Sn substituting for In (site 1 of 3) in In3Ga4AlSb8 (Pm) (1 in 6) was studied in r²SCAN, where its lattice parameter a equals 7.769 Å, its unit cell dimension b equals 4.463 Å, its cell length c equals 14.78 Å, its average bond length at the dopant site (4 nearest neighbors) equals 2.849 Å and its relative change in mean atomic volume equals 0.977 %.

Ni on the Rh site (Ni_Rh) in RhCoCuAl3 (C2) (1/4 substitution) was studied in r²SCAN, where its lattice parameter a equals 4.143 Å, its unit cell dimension b equals 12.47 Å, its cell length c equals 2.876 Å, its average bond length at the dopant site (14 nearest neighbors) equals 2.686 Å and its relative change in mean atomic volume equals -1.078 %.

Si on the Ga site (Si_Ga) in La2GaAl5 (Amm2) (1/4 substitution) was studied in r²SCAN, where its lattice parameter a equals 4.558 Å, its unit cell dimension b equals 6.671 Å, its cell length c equals 11.64 Å, its average bond length at the dopant site (6 nearest neighbors) equals 2.713 Å and its relative change in mean atomic volume equals -0.596 %.

A 2D sheet of AcTlI was studied in HSE06, where its lattice parameter a equals 4.841 Å and its vertical height h between the lowest and highest atoms equals 8.580 Å.

InGa7N7As (Pm) was studied in r²SCAN, where its lattice parameter a equals 5.398 Å, its unit cell dimension b equals 3.265 Å and its cell length c equals 11.78 Å.

Within r²SCAN, Nb on the W site (Nb_W) in Zr2WMo3 (R-3m) (1/4 substitution) is found to have a lattice parameter a of 5.366 Å, a cell length c of 13.28 Å, an average bond length at the dopant site (6 nearest neighbors) of 2.720 Å and a relative change in mean atomic volume of 0.571 %.

Within r²SCAN, Y6Sb5Se (C2/m) is found to have a lattice parameter a of 7.529 Å, a unit cell dimension b of 13.02 Å and a cell length c of 7.520 Å.

Au substituting for Rh in Ca2Rh3As (R-3m) (1 in 12) was studied in r²SCAN, where its lattice parameter a equals 5.535 Å, its cell length c equals 12.07 Å, its average bond length at the dopant site (12 nearest neighbors) equals 2.946 Å and its relative change in mean atomic volume equals 1.574 %.

Within r²SCAN, Hg substituting for Ga in Sr3Ga2P4 (C2/c) (1 in 8) is found to have a lattice parameter a of 13.25 Å, a unit cell dimension b of 10.29 Å, a cell length c of 6.652 Å, an average bond length at the dopant site (4 nearest neighbors) of 2.597 Å and a relative change in mean atomic volume of 0.906 %.

Li on the Al site (Li_Al) in A15 triniobium aluminide (Li doping level: 6.25%) was studied in r²SCAN, where its lattice parameter a equals 5.183 Å, its average bond length at the dopant site (12 nearest neighbors) equals 2.938 Å and its relative change in mean atomic volume equals -0.073 %.

Within r²SCAN, In on the Al site (In_Al) (next to 4 Al and 8 Ta) in Ta5Al3 (Cmmm) (1/12 substitution) is found to have a lattice parameter a of 8.598 Å, a unit cell dimension b of 8.729 Å, a cell length c of 3.665 Å, an average bond length at the dopant site (12 nearest neighbors) of 2.944 Å and a relative change in mean atomic volume of 1.048 %.

Within r²SCAN, lutetium pyrogermanate (C2/m) is found to have a lattice parameter a of 6.878 Å, a unit cell dimension b of 9.020 Å, a cell length c of 4.959 Å, a calculated density of 6.709 g/cc, a mean distance to the closest neighbouring atom of 1.832 Å and a lattice angle β of the conventional cell of 102.3 degrees.

Within r²SCAN, Al on the Mg site (Al_Mg) in BaMg2Si2 (I4/mmm) (1/10 substitution) is found to have a lattice parameter a of 4.630 Å, a cell length c of 10.98 Å, an average bond length at the dopant site (4 nearest neighbors) of 2.665 Å and a relative change in mean atomic volume of -1.308 %.

RuPt (P4/mmm) was studied in r²SCAN, where its lattice parameter a equals 2.714 Å and its cell length c equals 3.908 Å.

Pb on the Pt site (Pb_Pt) in L12-ordered CoPt3 (1/24 substitution) was studied in PBEsol, where its lattice parameter a equals 3.851 Å, its average bond length at the dopant site (12 nearest neighbors) equals 2.780 Å and its relative change in mean atomic volume equals 1.657 %.

Within PBEsol, Ni on the Au site (Ni_Au) (site 2 of 3) in La2Au4CuGa3 (P-4m2) (1/16 substitution) is found to have a lattice parameter a of 4.417 Å, a cell length c of 10.18 Å, an average bond length at the dopant site (4 nearest neighbors) of 2.419 Å and a relative change in mean atomic volume of -0.961 %.